Calculations on AsVSe4 [P-6m2] with optB88-vdW (remark: doubtful) yield a density of states at the Fermi level of 0.273 states/eV per atom.
Calculations on tetragonal Ba2HfNbO6 [P4/mmm] with DFT-PBEsol yield a density of states at the Fermi level of 0.232 states/eV per atom, a modulus of rigidity (Hill average) of 99.26 GPa, a Young's modulus (Voigt–Reuss–Hill average) of 250.9 GPa, a C11 of 354.7 GPa, a C12 of 87.77 GPa and a C13 of 92.12 GPa.
With LAK, we obtain for rhombohedral CoAg [R-3m] (at 12 GPa) a density of states at the Fermi level of 0.416 states/eV per atom, an average vF of 6.564 10⁵ m/s, an electron spin polarization in an energy window around EF of -41.16 % and a largest on-site spin moment of 2.039 Bohr magnetons.
With DFT-PBE, we obtain for CSi2 [C2/m] (-1.6% biaxial strain in the (100) plane) a density of states at the Fermi level of 0.214 states/eV per atom, an E(ε) − E(0) of 5.624 meV/atom and an average in-plane stress (tensile positive) of -4.085 GPa.
Calculations on hexagonal WAsI [P-6m2] (at 1 GPa) with SCAN yield a density of states at the Fermi level of 0.793 states/eV per atom.
With rev-vdW-DF2, we obtain for trigonal rhenium ditelluride (ReTe2) [P-3m1] a density of states at the Fermi level of 0.562 states/eV per atom, an average vF of 3.740 10⁵ m/s, an electron spin polarization in an energy window around EF of 89.77 %, a largest on-site spin moment of 1.007 Bohr magnetons and an energy per atom referenced to the R3m structure of 106.4 meV/atom.
With DFT (LDA), we obtain for hexagonal MoNbS2Se2 [P-6m2] a density of states at the Fermi level of 0.472 states/eV per atom.
Calculations on VSSe [P-3m1] with DFT-PBE yield a density of states at the Fermi level of 0.223 states/eV per atom, an electron spin polarization in an energy window around EF of -38.00 % and a largest on-site spin moment of 1.049 Bohr magnetons.
Calculations on rhombohedral V2CO [R-3m] (at 3 GPa) with DFT-r2SCAN yield a density of states at the Fermi level of 0.475 states/eV per atom and an average vF of 4.432 10⁵ m/s.
Calculations on orthorhombic Ti2NiSn [Ama2] with DFT-PBEsol yield a density of states at the Fermi level of 0.906 states/eV per atom.
Calculations on hexagonal PtNiSi [P63/mmc] with DFT (LDA) yield a density of states at the Fermi level of 0.549 states/eV per atom.
With WC, we obtain for rock-salt titanium(IV) carbide a density of states at the Fermi level of 0.156 states/eV per atom and an average vF of 5.593 10⁵ m/s.